beta-Ga2O3 (C2/m), interstitial Ni, charge +2, 2 unpaired electrons, no free-carrier scattering, averaged over directions
functional: HSE06 (partly with r2SCAN force constants) + T-matrix and Boltzmann transport
remark: the same calculation in r2SCAN missed its lab check on dopants that give free carriers; the defect's scattering is probably a little low; leaves out scattering by the defect's spin or reorientation
defect concentration giving Δκ$_L$/κ$_L$,0 = −10% at 300 K: 3e+19 per cm³
defect concentration giving Δκ$_L$/κ$_L$,0 = −50% at 300 K: 5.4e+20 per cm³

ZnTe (F-43m), C on Zn's site, neutral
functional: HSE06 (partly with r2SCAN force constants) + T-matrix and Boltzmann transport
remark: the same calculation in r2SCAN missed its lab check; from a small supercell, whose images affect the defect strongly
defect concentration giving Δκ$_L$/κ$_L$,0 = −10% at 300 K: 8.2e+18 per cm³
defect concentration giving Δκ$_L$/κ$_L$,0 = −50% at 300 K: 1.1e+20 per cm³

alpha-Al$_2$O$_3$ (R-3c), Pt-for-Al substitution, off-site Pt, q = -3, direction-averaged, carrier scattering not included
functional: PBEsol (partly with r2SCAN force constants) + T-matrix and Boltzmann transport
remark: the same calculation in r2SCAN missed its lab check on dopants that give free carriers; the defect's scattering is probably a little low; may not be converged in the phonon mesh
defect concentration giving Δκ$_L$/κ$_L$,0 = −10% at 300 K: 6.8e+18 per cm³
defect concentration giving Δκ$_L$/κ$_L$,0 = −50% at 300 K: 1.1e+20 per cm³

rhombohedral ZnInGaO$_4$ (R3m), vacancy on the O sublattice, ordered model, O site with 1 Ga and 3 Zn neighbors, q = +2, without phonon-carrier scattering, isotropic average
functional: r2SCAN + T-matrix and Boltzmann transport
remark: this method missed its lab check on dopants that give free carriers; the defect's scattering is probably a little low; the real, disordered material conducts heat much less well; a lower structure may have been missed; this charge state may not be the stable one
defect concentration giving Δκ$_L$/κ$_L$,0 = −50% at 300 K: 6.1e+20 per cm³

wurtzite AlN (P63mc), interstitial As, neutral, 1 unpaired electron, averaged over directions
functional: PBEsol (partly with r2SCAN force constants) + T-matrix and Boltzmann transport
remark: the same calculation in r2SCAN missed its lab check; leaves out scattering by the defect's spin or reorientation
defect concentration giving Δκ$_L$/κ$_L$,0 = −10% at 300 K: 1.6e+18 per cm³
defect concentration giving Δκ$_L$/κ$_L$,0 = −50% at 300 K: 2.8e+19 per cm³

wurtzite InN (P63mc), C on In's site, charge +1, C relaxed off the site, no free-carrier scattering, averaged over directions
functional: HSE06 (partly with r2SCAN force constants) + T-matrix and Boltzmann transport
remark: the same calculation in r2SCAN missed its lab check on dopants that give free carriers; the defect's scattering is probably a little low; from a small supercell, whose images affect the defect strongly; rough, as an atom is too loosely held to be harmonic
defect concentration giving Δκ$_L$/κ$_L$,0 = −10% at 300 K: 7.9e+17 per cm³
defect concentration giving Δκ$_L$/κ$_L$,0 = −50% at 300 K: 1.3e+19 per cm³

wurtzite ZnO, Pt-for-Zn substitution, neutral, 2 unpaired electrons, off-centre Pt, direction-averaged
functional: PBEsol (partly with r2SCAN force constants) + T-matrix and Boltzmann transport
remark: the same calculation in r2SCAN missed its lab check; leaves out scattering by the defect's spin or reorientation; sensitive to a small gap between the defect's levels
defect concentration giving Δκ$_L$/κ$_L$,0 = −10% at 300 K: 5.7e+18 per cm³
defect concentration giving Δκ$_L$/κ$_L$,0 = −50% at 300 K: 8.2e+19 per cm³